Calculated properties

DD-r2SCANH run on hexagonal C6N6O3 in No. 176, under 4 GPa finished: calculated E_g^dir = 4.220 eV
DFT-r2SCAN run on monoclinic SnMgLi2Se2Te2 in No. 5 finished: calculated E_g^dir = 1.653 eV
vdW-DF3-opt2 run on LiTi2Ir3 in P4/mmm finished: V/N = 14.0 A^3/atom
DFT-HSE06 run on cubic silver thallium aluminum fluoride (AgTl2AlF6) in No. 225 finished: calculated E_g^dir = 4.987 eV
MS-PBEl run on tetragonal potassium gallium selenide (KGaSe2) in No. 140 finished: electron band mass = 0.44 m0
DFT-HSE06 run on tetragonal ZrTiPt intermetallic in No. 129 finished: single-crystal elastic constant C33 = 171.7 GPa, single-crystal elastic constant C44 = 86.04 GPa, ν_H = 0.331, longitudinal sound velocity v_l (polycrystalline) = 4.807 km/s, isotropic aggregate V_S = 2.416 km/s, θ_D from the mean sound velocity = 308.6 K
DFT-r2SCAN run on tetragonal WCuIrRh intermetallic in No. 119 finished: formation energy from the elements = -0.19 eV atom⁻¹
mTASK run on rhombohedral zinc hafnium oxide (ZnHfO3) in No. 161 finished: calculated E_g^dir = 5.563 eV
DD-RSH-CAM run on Li2ScBS4 in I-4 finished: calculated E_g^dir = 4.659 eV
AM05 run on orthorhombic AlIn3N2Sb2 in No. 25 finished: calculated electronic band gap = 0.00 eV
HISS run on rhombohedral scandium tungsten oxide (Sc6WO12) in No. 148 finished: calculated electronic band gap = 5.61 eV
DFT-r2SCAN run on orthorhombic manganese palladium platinum oxide (MnPd2PtO6) in No. 65 (remark: without LO-TO splitting) finished: ω_max(Γ) = 711 cm^-1
PET-OMat-S (machine-learned potential) run on SrPdZn in P-6m2 finished: lowest Γ-point phonon frequency excluding acoustic modes (imaginary reported as negative) = 83.16 cm^-1
DFT-PBEsol run on tetragonal ordered In0.8Ga0.2P in No. 82, ε_[100] = -4.5%, uniaxial finished: lowest Γ-point phonon frequency excluding acoustic modes (imaginary reported as negative) = 75.29 cm^-1
DFT-PBEsol run on monoclinic Ge2SSeTe2 in No. 5 finished: ρ = 4.892 g/cm3, ⟨d_NN⟩ = 2.394 Å, cell length a = 11.50 Å, cell length b = 6.073 Å, c-axis length = 5.528 Å, lattice parameter β (conventional cell) = 115.9 °
DFT-HSE06 run on orthorhombic MgCs2ICl3 in No. 71 finished: formation energy from the elements = -1.89 eV atom⁻¹
DFT-PBEsol run on rhombohedral lithium tantalum bismuth oxide (Li2TaBiO6) in No. 146, (0001) biaxial strain, ε = +0.5% finished: E_strain = 0.359 meV per atom, ⟨σ_∥⟩ (tension positive) = 1.039 GPa
DFT-PBEsol run on tetragonal ordered In0.5Al0.5S in No. 140 finished: V/N = 22.1 A^3/atom
DFT-r2SCAN run on cubic ordered In0.25Ga0.75N in No. 215, ε_[110] = +2%, uniaxial finished: E_strain = 3.694 meV per atom, σ_uniaxial (tensile > 0) = 4.792 GPa
GW (G₀W₀@PBE) run on cubic MgZrIrTl intermetallic in No. 216 finished: calculated E_g^dir = 1.112 eV
DFT-PBEsol run on hexagonal scandium carbide (Sc3C) in No. 193 finished: DOS within ~0.2 eV of E_F = 1.625 states/eV per atom, Hill shear modulus = 32.53 GPa, Young's modulus E in the Hill approximation = 81.94 GPa, single-crystal elastic constant C11 = 102.6 GPa, single-crystal elastic constant C12 = 36.17 GPa, single-crystal elastic constant C13 = 18.25 GPa
HSE03 run on tetragonal LaTa2Ru3 intermetallic in No. 123 finished: calculated electronic band gap = 0.00 eV
DFT-PBEsol run on InAlN2 in P-4m2, at 6 GPa (remark: without LO-TO splitting) finished: ω_max(Γ) = 659 cm^-1
r2SCAN+rVV10 run on In2CoNiSb2 in R3m, +0.5% biaxial strain in the (10-10) plane finished: V/N = 19.5 A^3/atom
DFT-HSE06 run on L10 VIr in P4/mmm, +1% biaxial strain in the (100) plane finished: calculated electronic band gap = 0.00 eV
rVV10 run on monoclinic Pt2HfS2Se4 in No. 8 (remark: without LO-TO splitting) finished: ω_max(Γ) = 325 cm^-1
DFT-PBEsol run on tetragonal calcium scandium sulfide (CaScS2) in No. 123 finished: V/N = 19.3 A^3/atom
rVV10 run on hexagonal magnesium iridium gallium germanide (Mg3IrGa3Ge2) in No. 189 finished: V/N = 18.7 A^3/atom
DFT-HSE06 run on orthorhombic ordered Ge0.125Si0.875 in No. 35, lattice parameters set to SnSi7 values finished: calculated electronic band gap = 0.58 eV
SOGGA11-X run on ZnPbSn2P3Sb in P1 finished: calculated electronic band gap = 1.84 eV
PET-OMat-S (machine-learned potential) run on rhombohedral SnGe4SSe4 in No. 160 finished: V/N = 24.3 A^3/atom
DFT-PBEsol run on MgSnP2O8 in C2/m finished: θ_D from the mean sound velocity = 564.4 K